First-principles data

1. Cu(CH3N(CH3)CH2C(CH3)O) adsorbed on Al-terminated θ-CuAl2(001): rev-vdW-DF2 intra-adsorbate Cu–N bond length 2.00 Å, longest intra-adsorbate C-N bond length 1.49 Å